First-principles data

1. MnV2S6 in C2/m: r2SCAN+rVV10 magnetic moment at the Mn site 2.99 μ_B, magnetic moment at the V site 1.09 μ_B
2. RuY3Ca in P21/m: r²SCAN magnetic moment at the Ru site -0.07 μ_B
3. Rb2MnS3 in Cmce: r2SCAN+rVV10 magnetic moment at the Mn site 2.74 μ_B
4. Zn4Cr in I4/m: r²SCAN magnetic moment at the Cr site 3.56 μ_B
5. Co3Ac4NaO12 in Im-3: r2SCAN+U magnetic moment at the Co site 1.42 μ_B
6. UTlCsBr6 in P-31c: r2SCAN+U magnetic moment at the U site 1.97 μ_B
7. Mn2AsTe2 in R-3m: r2SCAN+rVV10 magnetic moment at the Mn site 3.84 μ_B, magnetic moment at the As site -0.19 μ_B, magnetic moment at the Te site -0.19 μ_B
8. Pu2NI3 in C2/m: r2SCAN+rVV10 magnetic moment at the N site -0.21 μ_B
9. Cu2TlF8 in I422: r²SCAN magnetic moment at the Cu site 0.39 μ_B
10. Ra2FePuO6 in Fm-3m: r2SCAN+U magnetic moment at the Fe site 3.98 μ_B, magnetic moment at the Pu site 3.00 μ_B, magnetic moment at the O site 0.04 μ_B
11. ZrFe4Sn in F-43m: r²SCAN magnetic moment at the Zr site -0.65 μ_B, magnetic moment at the Fe site 2.78 μ_B
12. PuSr2K2O6 in C2/m: r²SCAN magnetic moment at the Pu site 2.07 μ_B
13. Pt6FeW in C2/m: r²SCAN magnetic moment at the W site 0.03 μ_B, magnetic moment at the Fe site 3.53 μ_B
14. CuBiKCl6 in C2: r2SCAN+U+rVV10 magnetic moment at the Cu site 0.62 μ_B
15. PuMnMg2O6 in R3: r2SCAN+U magnetic moment at the Mn site 2.88 μ_B, magnetic moment at the Pu site 3.45 μ_B
16. PuNiK2O6 in I4/mmm: r2SCAN+U magnetic moment at the Ni site 1.12 μ_B, magnetic moment at the Pu site 1.30 μ_B
17. Al3MnZn2S8 in R-3m: r²SCAN magnetic moment at the Mn site 3.77 μ_B
18. TiFe6Ga in Cmmm: r²SCAN magnetic moment at the Ti site -1.05 μ_B, magnetic moment at the Ga site -0.10 μ_B
19. CrPuO6 in C2: r2SCAN+rVV10 magnetic moment at the Pu site 1.63 μ_B
20. PuScCdO6 in P-31c: r²SCAN magnetic moment at the Pu site 1.16 μ_B, magnetic moment at the O site -0.06 μ_B
21. PuHCl2 in R3m: r2SCAN+rVV10 magnetic moment at the Pu site 4.27 μ_B
22. UAcK2S4 in P2/m: r2SCAN+rVV10 magnetic moment at the U site 2.62 μ_B
23. Mn3FeAl4 in P4/mmm: r²SCAN magnetic moment at the Fe site -2.58 μ_B
24. Fr2NaGdBr6 in Fm-3m: r2SCAN+rVV10 magnetic moment at the Gd site 6.96 μ_B